Calculated properties

YLaSbTe in R3m, rhombohedral, spin-orbit: if heavy by the Boltzmann equation for a metal (r²SCAN, scaled by Ziman's formula, with PBEsol's spin-orbit correction) => ρph(77 K) from Ziman's formula (r2SCAN, with any SOC correction) 4.27 micro-ohm cm
YTh2As2Se in Immm, spin-orbit: if heavy by the Boltzmann equation for a metal (r²SCAN, scaled by Ziman's formula, with PBEsol's spin-orbit correction) => ρph(77 K) from Ziman's formula (r2SCAN, with any SOC correction) 4.62 micro-ohm cm
Bi₃Th₂Te in P4mm, tetragonal, spin-orbit: if heavy by the Boltzmann equation for a metal (r²SCAN, scaled by Ziman's formula, with PBEsol's spin-orbit correction) => ρph(77 K) from Ziman's formula (r2SCAN, with any SOC correction) 4.82 micro-ohm cm
TaWMo2 in Fm-3m, spin-orbit: if heavy by the Boltzmann equation for a metal (r²SCAN, scaled by Ziman's formula, with PBEsol's spin-orbit correction) => ρph(77 K) from Ziman's formula (r2SCAN, with any SOC correction) 0.64 micro-ohm cm
TaAlSi in Fdd2, spin-orbit: if heavy by the Boltzmann equation for a metal (r²SCAN, scaled by Ziman's formula, with PBEsol's spin-orbit correction) => ρph(77 K) from Ziman's formula (r2SCAN, with any SOC correction) 2.62 micro-ohm cm
ZrPdPt2 in Cmcm, spin-orbit: if heavy by the Boltzmann equation for a metal (r²SCAN, scaled by Ziman's formula, with PBEsol's spin-orbit correction) => ρph(77 K) from Ziman's formula (r2SCAN, with any SOC correction) 4.52 micro-ohm cm
Bi₃Lu₄Te in Pm-3m, cubic, spin-orbit: if heavy by the Boltzmann equation for a metal (r²SCAN, scaled by Ziman's formula, with PBEsol's spin-orbit correction) => ρph(77 K) from Ziman's formula (r2SCAN, with any SOC correction) 6.05 micro-ohm cm
Sc2HfB4N in R-3m, spin-orbit: if heavy by the Boltzmann equation for a metal (r²SCAN, scaled by Ziman's formula, with PBEsol's spin-orbit correction) => ρph(77 K) from Ziman's formula (r2SCAN, with any SOC correction) 0.54 micro-ohm cm
zeta-phase Ta₄C₃, spin-orbit: if heavy by the Boltzmann equation for a metal (r²SCAN, scaled by Ziman's formula, with PBEsol's spin-orbit correction) => ρph(77 K) from Ziman's formula (r2SCAN, with any SOC correction) 3.10 micro-ohm cm
Hf₄N₅ in I4/m, tetragonal, spin-orbit: if heavy by the Boltzmann equation for a metal (r²SCAN, scaled by Ziman's formula, with PBEsol's spin-orbit correction) => ρph(77 K) from Ziman's formula (r2SCAN, with any SOC correction) 8.86 micro-ohm cm
In₂CsSbAs in Pmmn, orthorhombic, spin-orbit: if heavy by the Boltzmann equation for a metal (r²SCAN, scaled by Ziman's formula, with PBEsol's spin-orbit correction) => ρph(77 K) from Ziman's formula (r2SCAN, with any SOC correction) 10.86 micro-ohm cm
CsHf3Bi5 in P6/mmm, spin-orbit: if heavy by the Boltzmann equation for a metal (r²SCAN, scaled by Ziman's formula, with PBEsol's spin-orbit correction) => ρph(77 K) from Ziman's formula (r2SCAN, with any SOC correction) 14.46 micro-ohm cm